Simulation summary

| Formula | Symmetry | Case | Method | Electron mobility at 300 K (AMSET) [cm²/(V s)] | n-type Seebeck coefficient S (10¹⁹ cm⁻³, 300 K, AMSET) [μV/K] | Maximum n-type power factor at 300 K (AMSET) [μW/(cm K²)] |
|---|---|---|---|---|---|---|
| Rb₄OBr₂ | I4/mmm | temperature: 300, carriers: electrons, doping: 19 | AMSET in r2SCAN with spin-orbit coupling | 10 | -182 | 2.7 |